gaseous GaOBr⁺, doublet, cation of: bromooxogallium by ωB97X-D3(BJ) → Ga-O distance 1.757 Å, Ga-Br distance 2.149 Å, Br-Ga-O angle 180 degrees
thermal ALD of Ru on Ru(10-15) from Ru(acac)2(CO)2, then CH3OH, doses: 10 Pa for 2 s then 100 Pa for 10 s, with 5 s purges, acac: acetylacetonate by a mean-field microkinetic model on RPBE//rev-vdW-DF2 (worse than guessing on published processes) (remark: this model missed its lab check; every site acts as a step edge in the model; the precursor already loosens a ligand as it lands; the model has no sink for the precursor's carbon, so any that stays limits growth; no growth of Ru, with solid C favoured; that may be false, as this functional puts deposition too far uphill) → net Ru growth per cycle (100 °C) 0.00 atoms/nm²
clean (110) surface of molybdenum, Si atom (in C3H9Si; bonded to 3 C, and to 3 Mo of the surface) of the adsorbed product of the step SiHMe3 → SiMe3* + H*, surface concentration Γ = 0.89 nm⁻² by RPBE ΔSCF on r2SCAN+rVV10 geometries (remark: not checked against measurements; the product may have lower forms) → core-level Si 2p3/2 binding-energy shift (relative to Si bonded to H and 3 C in gaseous SiHMe3, after adding the adsorbate-free surface's work function) -1.64 eV
interface between fcc Cu(111) and CrB-type HfAl(001), stacking from bottom to top, 19:6 coincidence cell, strain ≤ 1.7%, close-packed rows rotated by 10° from one crystal to the next by GGA-PBEsol (remark: the same calculation in r2SCAN missed its lab check; an idealized interface) → work of adhesion (between the lower Cu and the upper HfAl) 3.08 J/m²